According to DFT (PBEsol), Rh5Fe (space group P4/mmm, #123) (remark: not the ground state) has a mean atomic volume of 13 Å³/atom.
According to DFT-LDA, SrMnP (space group P4/nmm, #129) (at 1.5 GPa) has a mean atomic volume of 20 Å³/atom.